HfPdCuGe2 (space group I-4m2); N12; density of states within about 0.2 eV of the Fermi energy: 0.269 states/eV per atom
monoclinic La3ScSe4O4 (space group C2, No. 5); MACE-MPA-0 (machine-learned potential); bulk modulus B0: 81 GPa
CsKCd2Cl4Br2 (space group I4/mmm); r2SCAN+D4; me*: 0.24 m₀
Ta2AlC MAX phase (space group P63/mmc); BEEF-vdW; density of states within about 0.2 eV of the Fermi energy: 0.343 states/eV per atom
B3NP2 (space group Imm2), +1.2% uniaxial strain along [001]; r²SCAN; volume per atom: 9.7 Å^3/atom
tetragonal NaInO2 (space group I-42d, No. 122); optB88-vdW; volume per atom: 15.9 Å^3/atom
cubic IrRuCuAl (space group F-43m, No. 216); HSEsol; calculated band gap: 0.00 eV
rhombohedral CaAgSeCl (space group R-3m, No. 166); r2SCAN+D4 (remark: doubtful: it includes the strain energy of another functional's geometry); formation energy per atom: -1.64 eV/atom
Ag4TiTe4 (space group I-42m), -3% biaxial strain in the (110) plane; PET-OMAD-S+D3(BJ) (machine-learned potential); volume per atom: 26.2 Å^3/atom
monoclinic TiTa (space group P2_1/m, No. 11); WC; density of states within about 0.2 eV of the Fermi energy: 1.454 states/eV per atom; ⟨vF⟩: 2.728 10⁵ m/s; Drude ħω_p (rms average over x, y and z): 5.026 eV; bulk resistivity × MFP, directional mean: 7.105 10⁻¹⁶ Ω m²
Ni5Ag (space group P4/mmm); LDA (remark: doubtful: it includes the strain energy of another functional's geometry); formation energy per atom: 0.15 eV/atom
rhombohedral Ca2Pd3In (space group R-3m, No. 166); PBEsol; formation energy per atom: -0.72 eV/atom
trigonal RuCo2Ag (space group P3m1, No. 156), under an applied pressure of 9 GPa; LDA; density of states within about 0.2 eV of the Fermi energy: 0.950 states/eV per atom; ⟨vF⟩: 3.151 10⁵ m/s; near-EF spin polarization: -1.79 %; maximum spin magnetic moment on a single atom: 1.586 μ_B
hexagonal Zr2S (space group P6_3/mmc, No. 194), +1.5% [0001] uniaxial strain, lateral dimensions fixed; HSEsol; calculated band gap: 0.00 eV
rhombohedral ordered GaAs0.8Sb0.2 (space group R3m, No. 160); optB86b-vdW (remark: doubtful: it includes the strain energy of another functional's geometry); formation energy per atom: -0.25 eV/atom
monoclinic CsK2Na2H5 (space group C2/m, No. 12); r²SCAN; volume per atom: 21.9 Å^3/atom
tetragonal Mg2YPd2 (space group I4/mmm, No. 139); r²SCAN; mass density: 5.785 g/cc; mean NN distance: 2.758 Å; unit-cell parameter a: 4.037 Å; c-axis length: 12.34 Å; average distance from the Pd site to its first coordination shell: 2.641 Å
BiSeCl (space group P3m1); HSE06+D3; mass density: 5.881 g/cc; mean NN distance: 2.857 Å; unit-cell parameter a: 4.098 Å; c-axis length: 6.278 Å; mean bond length between the Bi site and its 6 nearest neighbours: 2.874 Å
orthorhombic ZrV5 (space group Cmmm, No. 65); r²SCAN; volume per atom: 14.8 Å^3/atom
rhombohedral Ti2Pt2GeSi (space group R3m, No. 160); rev-vdW-DF2; me*: 0.55 m₀
triclinic Na2CdZn3AlGaS8 (space group P1, No. 1); r²SCAN; total (electronic + ionic) dielectric constant: 7.8
monoclinic SiO2 (space group C2, No. 5); DD-r2SCANH (remark: doubtful: the differences between the cells may be largely numerical noise or rounding); calculated band gap: 11.07 eV; vs measured: SiO2 (amorphous, fused silica): band gap 9.0 eV (298 K)
orthorhombic RbLi2O3 (space group Imm2, No. 44); PBEsol (remark: doubtful); me*: 0.86 m₀
trigonal BaSrIn4O8 (space group P-31m, No. 162); HSE06; volume per atom: 17.6 Å^3/atom
rhombohedral LiGaSn2O6 (space group R3, No. 146); ωB97X; calculated lowest direct bandgap: 8.919 eV
monoclinic CaPbCdO2Cl2 (space group Cm, No. 8); r2SCAN+rVV10; me*: 0.85 m₀
rhombohedral La2Ir3Ga (space group R-3m, No. 166); r2SCAN+rVV10; calculated band gap: 0.00 eV
tetragonal LaW2Si2C (space group P4/mmm, No. 123); PET-OMAD-S (machine-learned potential); formation energy per atom: -0.41 eV/atom
trigonal LaPtSbO6 (space group P312, No. 149), -1.6% biaxial strain parallel to (0001); r²SCAN; strain perpendicular to the (0001) plane: 2.005 %
Pt2S2SeTe (space group P3m1); r2SCAN+rVV10; volume per atom: 21.1 Å^3/atom
ZrAuZn2 (space group F-43m); r²SCAN; density of states within about 0.2 eV of the Fermi energy: 0.339 states/eV per atom; ⟨vF⟩: 6.716 10⁵ m/s; Drude ħω_p (rms average over x, y and z): 5.202 eV; bulk resistivity × MFP, directional mean: 13.62 10⁻¹⁶ Ω m²
orthorhombic ZnIn2SnN4 (space group Pmm2, No. 25); r²SCAN; mass density: 6.680 g/cc; mean NN distance: 2.067 Å; unit-cell parameter a: 3.462 Å; b: 6.939 Å; c-axis length: 4.861 Å; average nearest-neighbor distance around In (CN = 4): 2.161 Å